Calculated properties

When Lu₆AuCd (space group #200) is calculated with AM05, the density of states within about 0.2 eV of the Fermi level is 1.294 states/eV per atom.